Within PBE+D3(BJ), a two-dimensional (2D) nanosheet of In₃GaTeSe₃ [Cm] (1L) is found to have a cleavage energy E_cl of 0.30 J/m2.
A sheet of Mo2SSe2Te [P21/m] (2 layers) was studied in PBE+D3(BJ), where its cleavage energy E_cl equals 0.53 J/m2.
Within PBE+D3(BJ), a two-dimensional (2D) nanosheet of HfZr₂Se₅Te [Cm] (1L) is found to have a cleavage energy E_cl of 0.44 J/m2.
Within rev-vdW-DF2, a sheet of BN [P-6m2] (4 layers) is found to have a cleavage energy E_cl of 0.39 J/m2.
A two-dimensional (2D) nanosheet of germanium carbide [P6₃/mmc] (1L) was studied in rev-vdW-DF2, where its cleavage energy E_cl equals 0.31 J/m2.
Within DFT (LDA), a two-dimensional (2D) nanosheet of beta-gallium(II) selenide [P6₃/mmc] (2L) is found to have a cleavage energy E_cl of 0.14 J/m2.
Within PBE+D3(BJ), a two-dimensional (2D) nanosheet of 1T-tin(IV) selenide [P3̄m1] (4L) is found to have a cleavage energy E_cl of 0.38 J/m2.
Within DFT (LDA), a sheet of SnBiSbTe4 [R3m] (1 layer) is found to have a cleavage energy E_cl of 0.32 J/m2.
Within DFT (LDA), a sheet of CaNiPI [R3m] (1 layer) is found to have a cleavage energy E_cl of 0.18 J/m2.
Within PBE+D3(BJ), a two-dimensional (2D) nanosheet of HfVS₄ [P2/m] (2L) is found to have a cleavage energy E_cl of 0.52 J/m2.
A sheet of ZrSeTe [P3m1] (3 layers) was studied in PBE+D3(BJ), where its cleavage energy E_cl equals 0.52 J/m2.
Within PBE+D3(BJ), a two-dimensional (2D) nanosheet of titanium(IV) sulfide [P3̄m1] (2L) is found to have a cleavage energy E_cl of 0.55 J/m2.
A two-dimensional (2D) nanosheet of WSSe [R3m] (2L) was studied in PBE+D3(BJ), where its cleavage energy E_cl equals 0.63 J/m2.
A two-dimensional (2D) nanosheet of PbSiCSn [Pmm2] (2L) was studied in rev-vdW-DF2, where its cleavage energy E_cl equals 0.33 J/m2.
A two-dimensional (2D) nanosheet of MoSSe [P6₃mc] (1L) was studied in PET-OMAD-S+D3(BJ) (machine-learned potential), where its cleavage energy E_cl equals 0.90 J/m2.
Within PBE+D3(BJ), a two-dimensional (2D) nanosheet of Bi₂InSbTe₆ [Cm] (2L) is found to have a cleavage energy E_cl of 0.46 J/m2.
Within PBE+D3(BJ), a two-dimensional (2D) nanosheet of rhombohedral bismuth triselenide (3L) is found to have a cleavage energy E_cl of 0.41 J/m2.
A sheet of rhombohedral graphite (C) [R-3m] (2 layers) was studied in rev-vdW-DF2, where its cleavage energy E_cl equals 0.38 J/m2.
A two-dimensional (2D) nanosheet of gamma-indium(II) selenide (2L) was studied in PBE+D3(BJ), where its cleavage energy E_cl equals 0.31 J/m2.
A two-dimensional (2D) nanosheet of cuprous iodide [P3m1] (4L) was studied in PET-OMAD-S+D3(BJ) (machine-learned potential), where its cleavage energy E_cl equals 0.56 J/m2.
A two-dimensional (2D) nanosheet of HfSnS₂Se₂ [Pm] (1L) was studied in MACE-MPA-0+D3(BJ) (machine-learned potential), where its cleavage energy E_cl equals 0.42 J/m2.
A two-dimensional (2D) nanosheet of MoSeTe [Cm] (2L) was studied in PET-OMAD-S+D3(BJ) (machine-learned potential), where its cleavage energy E_cl equals 0.99 J/m2.
A two-dimensional (2D) nanosheet of orthorhombic molybdic oxide (1L) was studied in DFT (LDA), where its cleavage energy E_cl equals 0.41 J/m2.
Within PBE+D3(BJ), a sheet of In2GaSe2S [Cm] (1 layer) is found to have a cleavage energy E_cl of 0.30 J/m2.